First-principles data

| Formula | Symmetry | Case | Method | Remark | Highest zone-center phonon frequency [cm-1] |
|---|---|---|---|---|---|
| triclinic C5H4N2O3S2 | P-1 | under 0.5 GPa | r²SCAN+D3(BJ) | without LO-TO splitting | 3553 |
| orthorhombic YAu2Zn5 | Immm | - | PET-OMAD-S (machine-learned potential) | without LO-TO splitting | 216 |
| rhombohedral LiAlSe2 | R3m | - | SevenNet-0 (machine-learned potential) | without LO-TO splitting | 455 |
| tetragonal Pt4NiCu5 | P4/mmm | - | EAM (force field) | doubtful: it relaxed to a cell whose proportions differ from the given one's by over 8%; without LO-TO splitting | 272 |
| tetragonal PbCdSTe | I-4m2 | - | SevenNet-l3i5 (machine-learned potential) | without LO-TO splitting | 174 |
| tetragonal CrAl4 | I4/m | - | PET-OMat-S (machine-learned potential) | without LO-TO splitting | 379 |
| CaRhO | P42/mmc | - | SevenNet-l3i5 (machine-learned potential) | without LO-TO splitting | 742 |
| cubic Ti6CoPd | Pm-3 | - | LDA | without LO-TO splitting | 304 |
| monoclinic C28H22O2S4 | P21/c | under 2 GPa | r²SCAN+D3(BJ) | without LO-TO splitting | 3256 |
| tetragonal NbAl8 | I4/mmm | - | PET-OMat-S (machine-learned potential) | without LO-TO splitting | 311 |
| TaMn4Mo5 | P4/mmm | - | PET-OMat-S (machine-learned potential) | without LO-TO splitting | 242 |
| orthorhombic HfGe2SiO8 | Cmmm | - | MACE-MPA-0 (machine-learned potential) | without LO-TO splitting | 852 |